a single Mg adatom at a B step (with a triangular microfacet) of Ti(0001) by PBEsol (remark: the same calculation in r2SCAN+rVV10 missed its lab check on metal adatoms) → adatom adsorption energy at the lower step edge, referenced to the isolated atom (negative if bound) -2.284 eV
single Ti adatom at an A step (with a square microfacet) of Zr(0001) by r2SCAN+rVV10 (remark: this method missed its lab check on metal adatoms; functionals disagree on its spin; the slab's magnetism may be an artefact) → adatom adsorption energy at the lower step edge, referenced to the isolated atom (negative if bound) -4.424 eV
a single Nb adatom at an A step (with a square microfacet) of Re(0001) by r2SCAN+rVV10 (remark: this method missed its lab check on metal adatoms) → adatom adsorption energy at the lower step edge, referenced to the isolated atom (negative if bound) -7.448 eV
single Hf adatom at an A step (with a square microfacet) of Ag(111) by r2SCAN+rVV10 (remark: this method missed its lab check on metal adatoms; the adatom is metastable, as it's lower once it enters or rearranges the surface) → adatom adsorption energy at the lower step edge, referenced to the isolated atom (negative if bound) -4.274 eV
single Co adatom at an A step (with a square microfacet) of Rh(111) by PBEsol (remark: the same calculation in r2SCAN+rVV10 missed its lab check on metal adatoms) → adatom adsorption energy at the lower step edge, referenced to the isolated atom (negative if bound) -5.456 eV
single Pd atom adsorbed at a close-packed step of Mo(110) by PBEsol (remark: the same calculation in r2SCAN+rVV10 missed its lab check on metal adatoms) → adatom adsorption energy at the lower step edge, referenced to the isolated atom (negative if bound) -5.216 eV
Mg/Mg(0001), single adatom at an A-type step by PBEsol (remark: the same calculation in r2SCAN+rVV10 missed its lab check on metal adatoms) → adatom adsorption energy at the lower step edge, referenced to the isolated atom (negative if bound) -1.529 eV
single Al atom adsorbed at a close-packed step of W(110) by RPBE (remark: the same calculation in r2SCAN+rVV10 missed its lab check on metal adatoms) → adatom adsorption energy at the lower step edge, referenced to the isolated atom (negative if bound) -4.275 eV
one Bi adatom at the triangular-microfaceted B step of the Pd(111) surface by RPBE (remark: the same calculation in r2SCAN+rVV10 missed its lab check on metal adatoms; the slab's magnetism may be an artefact) → adatom adsorption energy at the lower step edge, referenced to the isolated atom (negative if bound) -4.145 eV
single Mg atom adsorbed at a close-packed step of Nb(110) by RPBE (remark: the same calculation in r2SCAN+rVV10 missed its lab check on metal adatoms; the slab's magnetism may be an artefact) → adatom adsorption energy at the lower step edge, referenced to the isolated atom (negative if bound) -1.942 eV
isolated Ir adatom at an Co-alloyed B-type step edge on Ir(111) (Co in alternate edge sites) by r2SCAN+rVV10 (remark: this method missed its lab check on metal adatoms; the adatom is metastable, as it's lower once it enters or rearranges the surface; the added element's arrangement is assumed) → adatom adsorption energy at the lower step edge, referenced to the isolated atom (negative if bound) -6.446 eV
a single Sb adatom at a close-packed step of V(110) by r2SCAN+rVV10 (remark: not checked against measurements) → adatom adsorption energy at the lower step edge, referenced to the isolated atom (negative if bound) -5.174 eV